Computed values

With ωB97M-V//ωB97X-D3(BJ), we obtain for the gas-phase ion-pair formation e⁻ + Ni(MeCp)F → Ni(MeCp)⁺ + F⁻ + e⁻ (remark: not checked against measurements; a ground state's spin is unsure) a thermochemical threshold energy at 0 K of 8.56 eV. Calculations on gas-phase dissociative attachment (e + Sc(OH)3 → OH⁻ + Sc(OH)2) with r2SCAN-D4//ωB97X-D3(BJ) (remark: not checked against measurements) yield a thermochemical threshold energy at 0 K of 3.71 eV. Calculations on the gas-phase EI fragmentation pathway Hf(O)H2 + e⁻ → Hf(O)H + H⁺ + 2e⁻ with ωB97M-V//ωB97X-D3(BJ) (remark: not checked against measurements) yield a thermochemical threshold energy at 0 K of 16.53 eV. With B2GP-PLYP-D3(BJ)//ωB97X-D3(BJ), we obtain for the gas-phase dissociative electron attachment e⁻ + Rh(EtCp) → Rh + EtCp⁻ (remark: not checked against measurements; a ground state's spin is unsure; an atom's spin-orbit lowering may be too small) a thermochemical threshold energy at 0 K of 1.45 eV. Calculations on the gas-phase ion-pair formation e⁻ + TaClBr4 → TaBr4⁺ + Cl⁻ + e⁻ with PBE0-D3(BJ)//ωB97X-D3(BJ) (remark: not checked against measurements) yield a thermochemical threshold energy at 0 K of 6.90 eV. With PBE0-D3(BJ)//ωB97X-D3(BJ), we obtain for the gas-phase dissociative ionization e⁻ + WCl5(OEt) → WCl4(OEt) + Cl⁺ + 2 e⁻ (remark: not checked against measurements) a thermochemical threshold energy at 0 K of 15.34 eV. Calculations on the gas-phase ion-pair formation e⁻ + GeCl3(OEt) → GeCl3⁻ + OEt⁺ (rearranged) + e⁻ with PBE0-D3(BJ)//ωB97X-D3(BJ) (remark: not checked against measurements) yield a thermochemical threshold energy at 0 K of 6.07 eV. Calculations on the gas-phase EI fragmentation pathway AsO2F + e⁻ → AsO2 + F⁺ + 2e⁻ with PBE0-D3(BJ)//ωB97X-D3(BJ) (remark: not checked against measurements) yield a thermochemical threshold energy at 0 K of 21.14 eV. Calculations on gas-phase negative ion formation via e⁻ + CuHF → CuH + F⁻ with B2GP-PLYP-D3(BJ)//ωB97X-D3(BJ) (remark: not checked against measurements) yield a thermochemical threshold energy at 0 K of -0.52 eV. Calculations on the gas-phase ion-pair formation e⁻ + HfF2(NMe2) → HfF2⁺ + NMe2⁻ + e⁻ with PBE0-D3(BJ)//ωB97X-D3(BJ) (remark: not checked against measurements) yield a thermochemical threshold energy at 0 K of 11.15 eV. With ωB97M-V//ωB97X-D3(BJ), we obtain for the gas-phase dissociative ionization e⁻ + AlH3(SMe2) → AlH2(SMe2) + H⁺ + 2 e⁻ (remark: not checked against measurements) a thermochemical threshold energy at 0 K of 17.19 eV. Calculations on the gas-phase EI fragmentation pathway WCl2(OH) + e⁻ → WCl(OH) + Cl⁺ + 2e⁻ with r2SCAN-D4//ωB97X-D3(BJ) (remark: not checked against measurements; a ground state's spin is unsure) yield a thermochemical threshold energy at 0 K of 17.78 eV. Calculations on the gas-phase dissociative electron attachment e⁻ + Rh(C2H4)(CO) → Rh(C2H4)⁻ + CO with ωB97M-V//ωB97X-D3(BJ) (remark: not checked against measurements; spin-contaminated) yield a thermochemical threshold energy at 0 K of 1.24 eV. Calculations on the electron-impact fragmentation of TeH(CF3) gas into the anion TeH⁻ and the cation CF3⁺ with r2SCAN-D4//ωB97X-D3(BJ) (remark: not checked against measurements) yield a thermochemical threshold energy at 0 K of 9.15 eV. Calculations on the gas-phase electron-impact dissociative ionization e + PtBr3 → PtBr2⁺ + Br + 2e with PBE0-D3(BJ)//ωB97X-D3(BJ) (remark: not checked against measurements; a ground state's spin is unsure) yield a thermochemical threshold energy at 0 K of 11.65 eV. With r2SCAN-D4//ωB97X-D3(BJ), we obtain for the gas-phase dissociative ionization e⁻ + Bi(vinyl)2 → Bi(vinyl)⁺ + C2H3 + 2 e⁻ (remark: not checked against measurements) a thermochemical threshold energy at 0 K of 9.60 eV.